{"formula": "(110)-oriented Ca2Cr3O8 surface", "sg": "C2/m", "case": "5.1 Å slab", "xc": "DFT (PBEsol)", "avg. NN distance rNN [angstrom]": 1.826, "distance between the top and bottom atomic planes of the slab [angstrom]": 5.004, "min. internuclear distance [angstrom]": 1.644}
{"formula": "CaAg2GeS4", "sg": "I222", "case": "(100) surface, 13.5 Å film", "xc": "r2SCAN meta-GGA", "avg. NN distance rNN [angstrom]": 2.395, "distance between the top and bottom atomic planes of the slab [angstrom]": 13.35, "min. internuclear distance [angstrom]": 2.219}
{"formula": "(101)-oriented TaCo4Al5 surface", "sg": "P4/mmm", "case": "8.3 Å slab", "xc": "r2SCAN meta-GGA", "avg. NN distance rNN [angstrom]": 2.406, "distance between the top and bottom atomic planes of the slab [angstrom]": 7.641, "min. internuclear distance [angstrom]": 2.316}
{"formula": "(001)-oriented Pd4Ag5 surface", "sg": "I4/mmm", "case": "6.0 Å slab", "xc": "r2SCAN meta-GGA", "avg. NN distance rNN [angstrom]": 2.797, "distance between the top and bottom atomic planes of the slab [angstrom]": 4.019, "min. internuclear distance [angstrom]": 2.781}
{"formula": "HfPtSe2Te2", "sg": "Cm", "case": "sheet, 3 layers", "xc": "r2SCAN+D3(BJ)", "avg. NN distance rNN [angstrom]": 2.606, "vertical height h between the lowest and highest atoms [angstrom]": 16.12, "average interlayer distance d [angstrom]": 6.359}
{"formula": "CoPtCuAl5", "case": "(110) film, about 8 Å thick, with Ti for the outermost Al", "xc": "DFT (PBEsol)", "avg. NN distance rNN [angstrom]": 2.534, "vertical height h between the lowest and highest atoms [angstrom]": 6.476, "nearest-neighbor distance between a substituted site and the rest of the film [angstrom]": 2.448}
{"formula": "Mg2ZnO3", "sg": "Cmmm", "case": "(010) surface, 6.4 Å film", "xc": "HSE06 hybrid DFT", "avg. NN distance rNN [angstrom]": 2.103, "distance between the top and bottom atomic planes of the slab [angstrom]": 4.250, "min. internuclear distance [angstrom]": 2.082}
{"formula": "La5NS4", "sg": "I4/mmm", "case": "(110) surface, 8.6 Å film", "xc": "r2SCAN meta-GGA", "avg. NN distance rNN [angstrom]": 2.703, "distance between the top and bottom atomic planes of the slab [angstrom]": 6.116, "min. internuclear distance [angstrom]": 2.378}
{"formula": "Nb2Sn3S7Se3", "sg": "Cm", "case": "two-dimensional crystal, 2-layer slab", "xc": "r2SCAN+D3(BJ)", "avg. NN distance rNN [angstrom]": 2.518, "vertical height h between the lowest and highest atoms [angstrom]": 9.586, "average interlayer distance d [angstrom]": 6.042}
{"formula": "(100)-oriented Ti2Pt2In surface", "sg": "P4/mbm", "case": "7.4 Å slab", "xc": "r2SCAN meta-GGA", "avg. NN distance rNN [angstrom]": 2.623, "distance between the top and bottom atomic planes of the slab [angstrom]": 5.581, "min. internuclear distance [angstrom]": 2.549}
{"formula": "Mg2Pb3S3Se2", "sg": "R3m", "case": "(11-20) surface, 4.0 Å film", "xc": "HSE06 hybrid DFT", "avg. NN distance rNN [angstrom]": 2.585, "distance between the top and bottom atomic planes of the slab [angstrom]": 2.162, "min. internuclear distance [angstrom]": 2.464}
{"formula": "Hf4ZrS4Se6", "sg": "Cm", "case": "sheet, 1 layer", "xc": "r2SCAN+D3(BJ)", "avg. NN distance rNN [angstrom]": 2.591, "vertical height h between the lowest and highest atoms [angstrom]": 3.268, "lattice parameter a [angstrom]": 3.725, "length of lattice vector b [angstrom]": 32.13}
{"formula": "(100)-oriented SrCu2Si2 surface", "sg": "I4/mmm", "case": "8.3 Å slab", "xc": "r2SCAN meta-GGA", "avg. NN distance rNN [angstrom]": 2.519, "distance between the top and bottom atomic planes of the slab [angstrom]": 6.473, "min. internuclear distance [angstrom]": 2.344}
{"formula": "(100)-oriented Sc4AsS3 surface", "sg": "I4/mmm", "case": "7.8 Å slab", "xc": "r2SCAN meta-GGA", "avg. NN distance rNN [angstrom]": 2.553, "distance between the top and bottom atomic planes of the slab [angstrom]": 5.782, "min. internuclear distance [angstrom]": 2.455}
{"formula": "Au3SnBi3", "case": "(10-11) film, about 14 Å thick (on the ordered crystal's own axes), with As for the outermost Bi", "xc": "DFT (PBEsol)", "avg. NN distance rNN [angstrom]": 2.707, "vertical height h between the lowest and highest atoms [angstrom]": 10.65, "nearest-neighbor distance between a substituted site and the rest of the film [angstrom]": 2.496}
{"formula": "PtV2Te6", "sg": "C2/m", "case": "sheet, 2 layers", "xc": "r2SCAN+D3(BJ)", "avg. NN distance rNN [angstrom]": 2.666, "vertical height h between the lowest and highest atoms [angstrom]": 9.856, "average interlayer distance d [angstrom]": 6.109}
{"formula": "(001)-oriented Zr2ZnN surface", "sg": "Cmcm", "case": "8.8 Å slab", "xc": "r2SCAN meta-GGA", "avg. NN distance rNN [angstrom]": 2.311, "distance between the top and bottom atomic planes of the slab [angstrom]": 6.872, "min. internuclear distance [angstrom]": 2.175}
{"formula": "ScBi4SbTe9", "sg": "Cm", "case": "two-dimensional crystal, 1 layer thick", "xc": "r2SCAN+D3(BJ)", "avg. NN distance rNN [angstrom]": 2.999, "vertical height h between the lowest and highest atoms [angstrom]": 7.612, "lattice parameter a [angstrom]": 4.305, "length of lattice vector b [angstrom]": 22.49}
{"formula": "Ge3O4", "sg": "Pbam", "case": "(010) surface, 16.7 Å film", "xc": "HSE06 hybrid DFT", "avg. NN distance rNN [angstrom]": 1.907, "distance between the top and bottom atomic planes of the slab [angstrom]": 15.25, "min. internuclear distance [angstrom]": 1.796}
{"formula": "ZrSe2 (zirconium diselenide)", "sg": "Pca2_1", "case": "(100) slab, 6.7 Å slab", "xc": "r2SCAN meta-GGA", "avg. NN distance rNN [angstrom]": 2.552, "distance between the top and bottom atomic planes of the slab [angstrom]": 5.584, "min. internuclear distance [angstrom]": 2.459}
{"formula": "(100)-oriented TiV3 surface", "sg": "P4/nmm", "case": "4.5 Å slab", "xc": "r2SCAN meta-GGA", "avg. NN distance rNN [angstrom]": 2.507, "distance between the top and bottom atomic planes of the slab [angstrom]": 2.906, "min. internuclear distance [angstrom]": 2.453}
{"formula": "ordered Mg0.8Zn0.2Ag", "case": "slab model of the (110) surface, around 9 angstroms thick, outermost magnesium swapped out for aluminum", "xc": "DFT (PBEsol)", "avg. NN distance rNN [angstrom]": 2.758, "vertical height h between the lowest and highest atoms [angstrom]": 7.252, "nearest-neighbor distance between a substituted site and the rest of the film [angstrom]": 2.741}
{"formula": "(110)-oriented Ru2Co2CuAl5 surface", "sg": "P4/mmm", "case": "4.2 Å slab", "xc": "DFT (PBEsol)", "avg. NN distance rNN [angstrom]": 2.470, "distance between the top and bottom atomic planes of the slab [angstrom]": 2.263, "min. internuclear distance [angstrom]": 2.419}
{"formula": "(001)-oriented TiVSi4 surface", "sg": "C2/m", "case": "21.2 Å slab", "xc": "r2SCAN meta-GGA", "avg. NN distance rNN [angstrom]": 2.450, "distance between the top and bottom atomic planes of the slab [angstrom]": 19.63, "min. internuclear distance [angstrom]": 2.347}
{"formula": "BaCa2Mg2In2", "sg": "R-3m", "case": "(11-20) surface, 10.2 Å film", "xc": "r2SCAN meta-GGA", "avg. NN distance rNN [angstrom]": 3.112, "distance between the top and bottom atomic planes of the slab [angstrom]": 8.127, "min. internuclear distance [angstrom]": 2.857}
{"formula": "In (indium)", "sg": "P6_3/m", "case": "(10-10) slab, 10.1 Å slab", "xc": "DFT (PBEsol)", "avg. NN distance rNN [angstrom]": 2.960, "distance between the top and bottom atomic planes of the slab [angstrom]": 7.758, "min. internuclear distance [angstrom]": 2.843}
{"formula": "(100)-oriented EuRhSi3 surface", "sg": "I4mm", "case": "4.2 Å slab", "xc": "DFT (PBEsol)", "avg. NN distance rNN [angstrom]": 2.512, "distance between the top and bottom atomic planes of the slab [angstrom]": 2.299, "min. internuclear distance [angstrom]": 2.371}
{"formula": "(100)-oriented Ti2Ga3 surface", "sg": "P4/m", "case": "15.5 Å slab", "xc": "r2SCAN meta-GGA", "avg. NN distance rNN [angstrom]": 2.655, "distance between the top and bottom atomic planes of the slab [angstrom]": 14.76, "min. internuclear distance [angstrom]": 2.574}
{"formula": "(100)-oriented TaSi2C3 surface", "sg": "I-4m2", "case": "6.3 Å slab", "xc": "r2SCAN meta-GGA", "avg. NN distance rNN [angstrom]": 1.886, "distance between the top and bottom atomic planes of the slab [angstrom]": 5.643, "min. internuclear distance [angstrom]": 1.790}
{"formula": "(001)-oriented V2TiO5 surface", "sg": "Cmcm", "case": "4.9 Å slab", "xc": "HSE06 hybrid DFT", "avg. NN distance rNN [angstrom]": 1.842, "distance between the top and bottom atomic planes of the slab [angstrom]": 3.173, "min. internuclear distance [angstrom]": 1.760}
{"formula": "(11-20)-oriented Ca2SnTe3 surface", "sg": "P-3m1", "case": "11.1 Å slab", "xc": "HSE06 hybrid DFT", "avg. NN distance rNN [angstrom]": 3.075, "distance between the top and bottom atomic planes of the slab [angstrom]": 9.146, "min. internuclear distance [angstrom]": 2.969}
{"formula": "(10-10)-oriented Cs2LaAgI6 surface", "sg": "P-3m1", "case": "7.2 Å slab", "xc": "DFT (PBEsol)", "avg. NN distance rNN [angstrom]": 3.187, "distance between the top and bottom atomic planes of the slab [angstrom]": 4.851, "min. internuclear distance [angstrom]": 2.890}